Computed values

[r²SCAN+rVV10 on rescaled r²SCAN geometries] molybdenum hemicarbide (#60), oxygen trapped by the carbon vacancy (remark: not checked against measurements; the lowest interstitial has a host atom off its site, which may take a high barrier to reach; in the undisturbed crystal it would dissolve less, bind to vacancies more strongly and perhaps move faster): log10 of the vacancy concentration per host atom required to trap 50% of the O at 100 °C = -19.3, log10 of the vacancy concentration per host atom required to trap 50% of the O at 400 °C = -10.9, log10 of the vacancy concentration per host atom required to trap 50% of the O at 800 °C = -6.9